First-principles data

| Compound | Space group | System | Method | Result |
|---|---|---|---|---|
| Mg2In2Se5 | P-3m1 | compare: mixture | LDA against the same mixture relaxed again | energy above the competing phase assemblage in the local-density approximation -3 meV per atom |
| AlNi₆W | P4/mmm, no. 123 | - | DFT-r2SCAN | cell volume per atom 11.3 Å³/atom |